First-principles data

Ge–H bond cleavage in the germanium cluster model GeH(GeH₃)(OH)-H by OH⁻ in aqueous solution, 3 additional explicit H₂O, etchant at 1 mol L⁻¹, associative reaction path | ωB97M-V/SMD//B3LYP-D4 (remark: this method missed its lab check) | Gibbs energy of the reactant complex relative to the separated reactants (25 °C) 17.0 kJ/mol | Gibbs energy of the first transition state relative to the separated reactants (Ge-O forms and H transfer, 25 °C) 39.9 kJ/mol | Gibbs energy of the first intermediate relative to the separated reactants (adduct, 25 °C) 31.1 kJ/mol | Gibbs energy of the second transition state relative to the separated reactants (Ge-H breaks, 25 °C) 105.7 kJ/mol | Gibbs energy of the second intermediate relative to the separated reactants (with the bond broken and a new group on the center, 25 °C) 88.7 kJ/mol | Gibbs energy of the third transition state relative to the separated reactants (H transfer, 25 °C) 94.9 kJ/mol
a Si dangling bond (backed by two Si and one O) near the interface of HfO2/SiO2 on Si(001), 0.5 Å into the Si from interface 4, the lower (001) face of Si against SiO2, total charge 0, reaction: Si-H → bare Si + H in a nearby bond | RPBE (remark: one path at one site in one model; the bonds that change differ from those named; the same calculation in HSE06 missed its lab check) | forward barrier 2.56 eV | reverse barrier 0.76 eV | reaction energy (final less initial state) 1.80 eV
ionizing collision of an electron with a free ZrF₃Cl molecule producing ZrF₂Cl + F⁺ + 2e | PBE0-D3(BJ)//ωB97X-D3(BJ) (remark: not checked against measurements) | thermochemical threshold energy at 0 K 23.93 eV
amorphous In-Ga-Zn-O (In:Ga:Zn = 1:3:2), H atom (neighbours Ga at 1.56 Å (which has 3 O), Zn at 1.92 Å (3 O); nearest O at 2.51 and 2.71 Å) at an O vacancy holding two H (charge +1; as two H on metals; the missing O was bonded to 1 In, 1 Ga and 2 Zn; nearest metals Ga at 1.7 Å, Zn at 1.9 Å, Zn at 2.3 Å, In at 2.8 Å and Zn at 3.5 Å) | r²SCAN (remark: a learned potential made the glass; this form is never the stable one in HSE06) | net s spin on the atom (in its PAW sphere) 0.014 electrons
GaN(10-10) with coadsorbed OH (one on each surface Ga) and H (one on each surface N), etch step *Ga + *OH + HF(g) + HF(g) → *Ga-F + HF(g) + H2O(g) (HF turning OH into H2O, with a second HF as the proton's relay), 0.99 nm² surface cell | rev-vdW-DF2//r²SCAN+rVV10 (remark: not checked against measurements; a higher saddle may lie on the way; the saddle covers only a later part of the step) | activation barrier (from the start of the path) 0.16 eV | transition-state energy (relative to the separated reactants) -1.25 eV | overall barrier (largest rise from any state to a later one, desorption included) 1.19 eV
hydroxylated m-ZrO₂(-111) with 4.5 × 10¹⁴ bridging OH/cm², reaction O-H* + HfCpCl3 → O-HfCl3* + CpH (HfCpCl3 = trichloro(cyclopentadienyl)hafnium), A = 1.33 nm², P = 10 Pa | transition-state theory on ωB97M-V//r²SCAN+rVV10 (remark: not checked against measurements) | log10 of the rate constant of desorption of the gaseous product in s⁻¹ (250 °C) 12.4
NiAl [Pm-3m], free-standing 3.04 nm thick (110) film, 15 atomic layers, with 8.6 N atoms/nm² adsorbed in an ordered layer on the top face, 300 K, current along [001], by projection on atomic spheres | r²SCAN (remark: the adsorbed layer is unstable against desorbing as molecules) | share of the ballistic conductance carried by surface states (over 75% of their weight within 5 Å of the surface) 5 %
a Si dangling bond (backed by two C and one N) near the interface of nitrided SiO2 on 4H-SiC(11-20), 0.6 Å into the 4H-SiC from interface 1, total charge 0, reaction: Si• + NH3 → Si-NH2 + H | r²SCAN+rVV10 (remark: one path at one site in one model; the bonds that change differ from those named; not checked against measurements) | forward barrier 1.21 eV | reverse barrier 0.24 eV | reaction energy (final less initial state) 0.98 eV